r2SCAN ΔSCF on HSE06 geometries gives a Si atom (bonded to 3 O at 1.61 to 1.63 Å and 1 Si at 2.36 Å; 1.2 Å from the defect's centre; 4.2 Å into the amorphous SiO2 from the interface at the C face (000-1) of 4H-SiC) at an O vacancy (charge 0; 3.4 Å into the amorphous SiO2 from the interface at the C face (000-1) of 4H-SiC) in a stack of SiO2/4H-SiC structure (polar faces) after nitridation (remark: atoms' shifts narrowly missed their lab check; one small model of the interface; the frozen core made Si's shifts 12% too large in test molecules; includes this model's interface dipole) a core-level Si 2p binding-energy shift (relative to the mean line inside the 4H-SiC without the defect) of 1.77 eV.

r2SCAN ΔSCF predicts that the vacancy-Cl pair (V_C–Cl_C) in 4H-SiC (4H polytype, charge +3, on the C site with 4 Si at 1.89 Å and the C site with 4 Si at 1.88 to 1.90 Å, atom: Si with 2 C at 1.91 Å and 1 Si at 2.33 Å, 1.4 Å from the defect) (remark: such values missed their lab check; the frozen core may make Si's shifts 10 to 20% too large) has a core-level Si 2p binding-energy shift (relative to the same site in the perfect crystal) of 0.77 eV, a core-level Si 2p binding-energy shift (relative to the mean over Si's sites in the perfect crystal) of 0.78 eV, an initial-state part of the Si 2p shift (relative to the same site in the perfect crystal) of 1.38 eV and a final-state (screening) part of the Si 2p shift (relative to the same site in the perfect crystal) of -0.61 eV.

r2SCAN ΔSCF on HSE06 geometries predicts that a Si atom (bonded to 2 O at 1.61 to 1.62 Å, 1 Cl at 2.04 Å and 1 Si at 2.36 Å; bonded to the added Cl; 0.8 Å into the Si from the interface) at a regular Si-Si bond with added Cl (charge 0; spin moment 1 μB; 1.0 Å into the Si from the interface) in a stack of SiO2/Si(001) stack (structure 2) (remark: atoms' shifts narrowly missed their lab check; one small model of the interface; the mean of any spin-split line; the named bond stays whole, and another breaks; the frozen core made Si's shifts 12% too large in test molecules) has a core-level Si 2p binding-energy shift (relative to the mean line inside the Si without the defect) of 2.51 eV.

PBEsol ΔSCF on HSE06 geometries predicts that a Si atom (bonded to 2 O at 1.63 Å and 2 N at 1.71 to 1.78 Å; bonded to the added O; 4.1 Å into the amorphous Si4O5N2 from the interface) at a Si dangling bond (backed by two N and one O) with added OH (charge 0; 4.2 Å into the amorphous Si4O5N2 from the interface) in a stack of Si4O5N2/Si(001) (remark: atoms' shifts narrowly missed their lab check; one small model of the interface; the frozen core made Si's shifts 12% too large in test molecules; includes this model's interface dipole) has a core-level Si 2p binding-energy shift (relative to the mean line inside the Si without the defect) of 3.19 eV, an initial-state part of the Si 2p shift (relative to the mean line inside the Si without the defect) of 1.45 eV and a final-state (screening) part of the Si 2p shift (relative to the mean line inside the Si without the defect) of 1.74 eV.